crystal & system & theory & remark & result \\
\hline
rutile titania & Mg replacing Ti (Mg$_{Ti}$) & hybrid DFT (HSE06) & the host's gap is unsure & trap level E$_t$ − E$_v$ (2-/0) 0.46 eV; trap depth E$_c$ − E$_t$ (2-/0) 2.95 eV \\
tungsten (110) (clean starting surface, added fluorine coverage 7.1 nm⁻²) & recoil ejection of F from the surface, primary knock-on atom F in the topmost position, 2 F–W bonds to the slab, directed along the normal toward vacuum, 0.85 nm² cell, 0 K & r2SCAN molecular dynamics & this method missed its lab check on differences between elements' cohesive energies & recoil energy threshold 5.34 eV; recoil threshold energy normalised by the frozen-atom removal energy 1.01 \\